Simulation summary

| formula | symmetry | functional | bulk modulus [GPa] | experiment |
|---|---|---|---|---|
| tetragonal Bi2ThO4Te | P4/mmm, no. 123 | r²SCAN | 100 | - |
| orthorhombic AcZrO2N | Pnma, no. 62 | r²SCAN+rVV10 | 182 | - |
| orthorhombic LuCoC2 | Amm2, no. 38 | r²SCAN | 189 | - |
| tetragonal TiMoO2(PO4)2 | P4/n, no. 85 | r²SCAN+rVV10 | 70 | - |
| DyIr3B2 | P6/mmm | r²SCAN | 266 | - |
| tetragonal KNaHg2Bi2 | P-4m2, no. 115 | r²SCAN | 32 | - |
| o-P2O5 | - | r²SCAN | 43 | P2O5 (amorphous): bulk modulus 25.3 GPa |
| LiLuNi2B8 | Amm2 | r²SCAN | 194 | - |